CaMgIn (space group P-62m) was studied in r2SCAN meta-GGA, where its E_f equals -0.4 eV per atom. LaGdZn2Sb2O2 (space group No. 99) was studied in r2SCAN meta-GGA, where its E_f equals -1.9 eV per atom. Hf3NiAl3Ge2 (space group No. 189) was studied in r2SCAN meta-GGA, where its E_f equals -0.6 eV per atom. K2MgV2O7 (space group No. 136) was studied in r2SCAN meta-GGA, where its E_f equals -2.6 eV per atom. Within r2SCAN+U, Cs4Rb2ZnFeO5 (space group Cm) is found to have an E_f of -1.4 eV per atom. NaSn(AsO4)(CO3) (space group No. 4) was studied in r2SCAN meta-GGA, where its E_f equals -1.6 eV per atom. Y2Cu5Zn12 (space group No. 166) was studied in r2SCAN meta-GGA, where its E_f equals -0.3 eV per atom. Within r2SCAN meta-GGA, FeCo2Pt5 (space group No. 55) is found to have an E_f of -0.2 eV per atom. Within r2SCAN meta-GGA, Ti3InO (space group No. 63) is found to have an E_f of -1.3 eV per atom. Within r2SCAN+rVV10, Cu3(TeO3)2I2 (space group No. 12) is found to have an E_f of -0.8 eV per atom. Within r2SCAN+rVV10, LiCdSb (space group No. 216) is found to have an E_f of -0.5 eV per atom. Within r2SCAN meta-GGA, Pd4AgGa (space group Cmmm) is found to have an E_f of -0.3 eV per atom. Sc2MnPdC (space group No. 123) was studied in r2SCAN meta-GGA, where its E_f equals -0.6 eV per atom. Within r2SCAN meta-GGA, Mg2AuZn (space group No. 63) is found to have an E_f of -0.4 eV per atom. K2Zn5As4 (space group Cmcm) was studied in r2SCAN meta-GGA, where its E_f equals -0.4 eV per atom. Within r2SCAN meta-GGA, Y3Cu2Sn4 (space group C2/m) is found to have an E_f of -0.6 eV per atom.